* SiAs, sheet: PBEsol hole eff. mass (directional harmonic avg.) 0.321 m0
* tetragonal In3Ga2P5 in I-4m2: PBE+D3 hole eff. mass (directional harmonic avg.) 0.136 m0